Compound  Symmetry  System  Functional  Result
one Pb atom on free-standing pristine graphene  -  where it lands  r2SCAN+rVV10  Bader charge of Pb 0.10 e; Hirshfeld moment of Pb 1.67 μB; net spin moment 2 μB; shortest Pb-C distance 2.88 Å
hexagonal SiC  P6_3mc, No. 186  substitutional Pb on the Si site at the (6,2) double Shockley stacking fault on the (0001) plane, 4H polytype, Zhdanov numbers counted towards the Si face, charge 0  r2SCAN (VASP)  Bader charge of Pb (on the site nearest the fault plane) 1.1 e; shortest Pb-C distance (on the site nearest the fault plane) 2.147 Å; displacement of Pb off its site (on the site nearest the fault plane) 0.00 Å; Bader charge of Pb (far from the fault) 1.1 e; shortest Pb-C distance (far from the fault) 2.150 Å; displacement of Pb off its site (far from the fault) 0.01 Å
one Pb atom on a free-standing 1H-WS2 sheet with a WS3 vacancy complex cut from the top side, three S neighbours of the missing W being absent  -  where it lands from above  r2SCAN+rVV10  Bader charge of Pb 0.72 e; Hirshfeld moment of Pb 0.00 μB; net spin moment 0 μB; shortest Pb-W distance 3.05 Å
cubic Ge  Fd-3m, No. 227  Pb replacing Ge at the coherent twin interface with (111) twin plane, charge 0  r2SCAN (VASP)  Bader charge of Pb (on the site nearest the fault plane) 0.1 e; shortest Pb-Ge distance (on the site nearest the fault plane) 2.643 Å; displacement of Pb off its site (on the site nearest the fault plane) 0.01 Å; Bader charge of Pb (far from the fault) 0.1 e; shortest Pb-Ge distance (far from the fault) 2.640 Å; displacement of Pb off its site (far from the fault) 0.00 Å